{"compound": "amorphous Al2O3 with 7.2 OH per nm²", "system": "reaction O-[C3H9Si]* + Ru(EtCp)2 → O-Ru(EtCp)* + [C3H9Si]EtCp (Ru(EtCp)2 = bis(ethylcyclopentadienyl)ruthenium) at a full inhibitor layer of (dimethylamino)trimethylsilane (bound by SiMe3(NMe2) + H* → SiC3H9* + C2H7N; 2.7 per nm²), less one molecule per cell,, 1.11 nm² cell", "method": "r2SCAN+rVV10", "remark": "one patch of a glass that a learned potential made; the slab has a lower form", "Bader charge of the reacting O atom at the transition state [e]": -1.59, "Bader charge of the reacting Si atom at the transition state [e]": 2.92, "Bader charge of the reacting Ru atom at the transition state [e]": 0.81, "Bader charge of the reacting C atom at the transition state [e]": -0.35}
{"compound": "F-terminated α-cristobalite SiO2(101) (4.9 F nm⁻²)", "system": "etch step (*O)3SiF + H(g) → (*O)2SiHF + *O• (H• breaking the Si-O back bond, from the Si side), lateral cell size: 1.63 nm²", "method": "r2SCAN+rVV10", "remark": "the saddle may be that of another motion; charges from the smooth valence density", "Bader charge of the reacting O atom at the transition state [e]": -0.87, "Bader charge of the reacting Si atom at the transition state [e]": 3.12, "Bader charge of the reacting H atom at the transition state [e]": -0.62}
{"compound": "a-HfO2 with an OH site density of 6.7 sites/nm²", "system": "reaction [C4H9O3P]H* + Hf(NEtMe)4 → [C4H9O3P]Hf(NEtMe)3* + HNEtMe (Hf(NEtMe)4 = tetrakis(ethylmethylamido)hafnium) at a full inhibitor layer of butylphosphonic acid (bound by BuPO3H2 + OH* → PC4H10O3* + H2O; 3.3 per nm²), less one molecule per cell,, 1.19 nm² periodic slab model", "method": "r2SCAN+rVV10", "remark": "an unconfirmed saddle; one patch of a glass that a learned potential made", "Bader charge of the reacting O atom at the transition state [e]": -1.50, "Bader charge of the reacting H atom at the transition state [e]": 0.60, "Bader charge of the reacting Hf atom at the transition state [e]": 2.41, "Bader charge of the reacting N atom at the transition state [e]": -1.25}